DFT results

Formula	System	Theory	Remark	Result
breakdown of Hf(HF)(NH)F2 already adsorbed on Hf/N-terminated HfN(100) into Hf(NH)F2* and HF*	-	optB88-vdW//rev-vdW-DF2	the same calculation in rev-vdW-DF2 missed its lab check; freeing the products takes more than this barrier; no saddle, as the path falls straight to the products; a reactant or product has no intact minimum; the top lies below the separated reactants or products	E_a along the proposed path (from the adsorbed reactant) -0.08 eV
RhCl(PF3)2(ads) → RhCl(PF3)(ads) + PF3(ads) on Si-covered Rh(211), initial Si coverage 4.5 atoms nm⁻²	periodic surface cell of 1.78 square nanometres	r2SCAN+rVV10//rev-vdW-DF2	the same calculation in rev-vdW-DF2 missed its lab check on clean surfaces' barriers; a bond is so stretched that an adsorbate may be little more than its pieces; it may split as it lands; no saddle, as the path falls straight to the products; the slab's lower magnetic state isn't used; further bonds break past the saddle; the top lies below the separated reactants or products	E_a along the proposed path (from the adsorbed reactant) -0.18 eV
breakdown of Mo(CH2CHCHCH2)3 already adsorbed on molybdenum (110) into Mo(CH2CHCHCH2)2* and CH2CHCHCH2*	-	optB88-vdW//rev-vdW-DF2	the same calculation in rev-vdW-DF2 missed its lab check; the barrier may be far too high, as the path may not begin at the reactant's lowest pose; no saddle, as the path falls straight to the products	E_a along the proposed path (from the adsorbed reactant) 1.25 eV
H scission step BH2OC(CF3)(CHC(CF3)(O))* → BHOC(CF3)(CHC(CF3)(O))* + H* on the (111) facet of Ir	-	optB88-vdW//rev-vdW-DF2	the same calculation in rev-vdW-DF2 missed its lab check; a bond is so stretched that an adsorbate may be little more than its pieces; a lower, chelated state may have been missed; the path may not begin at the reactant's pose; no saddle was found on the path	E_a along the proposed path (from the adsorbed reactant) 0.00 eV
reaction Mo(N(CH3)2)4* → Mo(N(CH3)2)3* + N(CH3)2* on Si-terminated tetragonal MoSi2(112)	-	rev-vdW-DF2	this method missed its lab check; the barrier may be far too high, as the path may not begin at the reactant's lowest pose; no saddle, as the path falls straight to the products; further bonds break past the saddle	E_a along the proposed path (from the adsorbed reactant) 0.30 eV; maximum energy along the proposed reaction path, relative to the gas-phase reactant -2.85 eV
reaction Al(C2H5)2(Cp)* → Al(C2H5)2* + (Cp)* on Al-terminated NiAl(100)	-	r2SCAN+rVV10//rev-vdW-DF2	the same calculation in rev-vdW-DF2 missed its lab check; an adsorbate's ring lies on the surface, and has nearly left its metal; no saddle was found on the path	E_a along the proposed path (from the adsorbed reactant) 0.18 eV
surface decomposition of SiH2I2* to SiHI2* + H* on the Si termination of NbSi2(10-12)	-	rev-vdW-DF2	this method missed its lab check; an adsorbate has partly split; the barrier may be far too high, as the top wasn't joined to the reactant; it probably has a faster way to split; no saddle, as the path falls straight to the products; further bonds break past the saddle	E_a along the proposed path (from the adsorbed reactant) 0.44 eV